GaAl4PAs4 in Imm2 by vdW-DF-cx -> calculated band gap 1.4 eV